Calculated properties

crystal	case	theory	remark	log10 of the uptake rate on oxidised Cu over that on SiO2 at 150 °C	log10 of the uptake rate on oxidised Cu over that on SiO2 at 250 °C	log10 of the uptake rate on oxidised Cu over that on SiO2 at 350 °C
Cu2O(100) with 5.6 bridging OH per nm² (a model of copper's native oxide) versus amorphous SiO2 with 4.1 OH per nm²	initial uptake of tetrakis(dimethylamido)molybdenum with no inhibitor, precursor at 10 Pa	transition-state theory on HSE06-D3(BJ)//r²SCAN+rVV10 (no better than guessing on published processes)	r2SCAN+rVV10 missed its lab check on sticking probabilities; first steps on ideal surfaces, not a film's selectivity; one patch of a glass that a learned potential made; the slab has a lower form; this approach missed its lab check on selectivity; uptake on SiO2 may be too high	-0.2	-1.3	-2.3